r2SCAN meta-GGA run on Al substituting for Co at the coincidence interface of Si-terminated CoSi2(111) with N-terminated wurtzite AlN(000-1), solute replacing Co, d = 1.1 Å from the interface plane, solute density 1/1.10 nm⁻², coincidence cell 9:13, twist 13.9°, ε(AlN) = 0.7%, 0.7% (remark: not checked against measurements; an idealized interface, with no sites tried inside the AlN) finished: E_seg relative to a substitutional site in bulk CoSi2 (negative if bound) = -1.55 eV